DFT-PBEsol predicts that antipolar orthorhombic (Pbca) ZrO2 with Se on 1.56% of the anion sites (supercell of Zr32O63Se, σ_ij = 0 for all components) (remark: not checked against measurements) has a pseudocubic short-axis length of 5.046 angstrom, an intermediate edge length of the pseudocubic cell of 5.085 angstrom and a longest edge of the pseudocubic cell of 5.271 angstrom.
ωB97X-D3(BJ) predicts that gaseous Pt(CH3)2CpI has an electric dipole magnitude of 5.00 D.
LAK on r2SCAN geometries predicts that an O atom (bonded to 3 Ga at 1.85 to 1.99 Å) in amorphous Ga2O3 (defect-free, quenched sample 7) (remark: such values missed their lab check; a learned potential made the glass) has a ¹⁷O C_Q of 4.72 MHz.
r2SCAN-D4//ωB97X-D3(BJ) gives gaseous Pt(N(CH3)2)F5 (remark: spin-contaminated; a species has a lower, rearranged form; strong spin-orbit coupling is left out) a singlet–triplet gap (E_T − E_S) of 20.2 kJ mol⁻¹.
harmonic transition-state theory on RPBE//rev-vdW-DF2 gives the reaction Co(acac)3* → Co(CH3C(O)CC(CH3)O)(acac)2* + H* on Co/Si-terminated CoSi2(110) (acac: acetylacetonate) (remark: the reactant is unbound in this method, so this means little) a log10 of the forward rate constant in s⁻¹ at 200 °C of 4.2, a log10 of the forward rate constant in s⁻¹ at 300 °C of 5.8 and a log10 of the forward rate constant in s⁻¹ at 400 °C of 6.9.
ωB97X-D3(BJ) predicts that the post-reaction complex of the ligand exchange GeH4 + Al(CH3)2Cl → GeH3Cl + AlH(CH3)2 in the gas phase (spin singlet) has a scissile Ge–H bond distance of 2.87 angstrom, a Ge-H Mayer bond order (bond broken by the reaction) of 0.05, a scissile Al–Cl bond distance of 2.53 angstrom, an Al-Cl Mayer bond order (bond broken by the reaction) of 0.33, a separation of the germanium and chlorine atoms between which the reaction forms a bond of 2.20 angstrom and a Mayer bond order of the new Ge–Cl bond made by the reaction of 0.84.
DLPNO-CCSD(T)/CBS//B3LYP-D4 plus ωB97M-V/SMD solvation gives the aqueous cleavage of the B-O bond of B(OH)2-OSi(OH)3 (a cluster model of borosilicate glass) by F⁻ (2 further explicit waters, etchant at 1 mol/L, associative path) (remark: this method missed its lab check; the change with temperature is unreliable) a base-10 logarithm of the per-bond Eyring rate in s⁻¹ at 80 °C and an etchant concentration of 1 mol L⁻¹ of 2.0.
r2SCAN-D4//ωB97X-D3(BJ) gives the gas-phase dissociative ionization e⁻ + BMe2(NC4H8) → BMe2⁺ + NC4H8 + 2 e⁻ (ligand: pyrrolidino) (remark: not checked against measurements) a minimum energy thermochemically required for the reaction at 0 K of 11.02 eV.
harmonic transition-state theory on RPBE//rev-vdW-DF2 gives the surface reaction SiCl4_ad → SiCl3_ad + Cl_ad on Si-terminated TaSi2(10-12) in the presence of 17.7 coadsorbed Ta per nm² (simulation cell of 1.53 nm² in the surface plane) (remark: the layer has a lower arrangement that the search missed; the surface itself rearranges; the path may rise further; only an estimate, as no saddle converged; may be too fast, as any rise to the separated fragments isn't counted; further bonds break past the saddle) a log10 of the probability of reaction per surface impingement from the gas at 300 °C of -4.9.
DD-r2SCAN + one-dimensional multiphonon theory with HSE06 coupling gives Sn on Zn's site next to interstitial H in wurtzite ZnO (P63mc) (net spin 1 μB at charge +2 and 0 μB at charge +1) (remark: one charge is never the lowest (negative U); the pair isn't bound at some charges; from an extrapolated curve; such values missed their lab check badly, and real capture can be far faster) a direct NMP electron capture cross section, 300 K, charge state +2 of 2.4e-16 cm².
DFT-r2SCAN gives interstitial Na at the Frank partial of interstitial type in cubic elemental silicon (Fd-3m, no. 227) (Burgers vector 1/3⟨111⟩, line along ⟨110⟩, fault plane (111), core structure: 5/7 ring, with every atom fourfold, one defect per 15.4 Å of line) (remark: this method missed its lab check) a defect–dislocation interaction energy, attraction counted as positive, Fermi energy 0.16 eV above the valence band edge of 1.10 eV and a defect–dislocation interaction energy, attraction counted as positive, Fermi energy 0.42 eV above the valence band edge of 1.10 eV.
G0W0@ωB97X-D3(BJ)//ωB97X-D3(BJ) gives gaseous GeF4 (name: germanium tetrafluoride) a binding energy of the occupied level numbered 1 from the HOMO, degenerate sets counted once of 16.2 eV, a binding energy of the occupied level numbered 2 from the HOMO, degenerate sets counted once of 16.8 eV and a binding energy of the occupied level numbered 3 from the HOMO, degenerate sets counted once of 18.5 eV.
DD-PBE0 on HSE06 geometries gives the Ga_Zr–Si_Zr complex in m-zirconium(IV) oxide (charge 0, spin 1/2, about C1 symmetry, nucleus: Ga with 6 O at 1.92 to 2.10 Å, part of the defect, 4.93 Å from the atom with the most spin) (remark: a lower, rearranged state exists) a ⁶⁹Ga quadrupolar coupling constant C_Q of 20.6 MHz and a N↑ − N↓ in the atom's Voronoi cell of 0.000 electrons.
r2SCAN+rVV10 predicts that the band of the rock of CH3 bonded to N (the 3rd highest in wavenumber of 3 such; 6 modes per cell) at the reacting site after the step Ge-H* + Hf(NMe2)4 → Ge-Hf(NMe2)3* + HNMe2 on Ge(100)-(2×1), with one H on each dimer atom (1.3 nm² cell) (remark: not checked against measurements; the product may have lower forms) has an out-of-plane IR intensity per cell of 2.3 km/mol.
DFT-r2SCAN predicts that Mg on Hf's site in HfZrO4 (Pc) (polar orthorhombic phase, Hf and Zr in alternate (001) planes, charge -2, C1 symmetry, atom: the defect's Mg, with 7 O as neighbours) has a maximum eigenvalue of the atom's 3×3 on-site Hessian block (all other atoms frozen) of 8.62 eV/Å², a self-force constant along the middle principal axis with the rest of the lattice frozen of 6.63 eV/Å² and an on-site force constant along the softest direction (all other atoms fixed) of 5.59 eV/Å².
PBEsol on r2SCAN geometries predicts that Os vacancy (V_Os) diffusion in cubic OsAl (Pm-3m, no. 221) (diffusion of the material's own atoms) (remark: not checked against measurements; an upper bound; activation energies built on it missed their lab check) has a 3D migration barrier of 2.98 eV.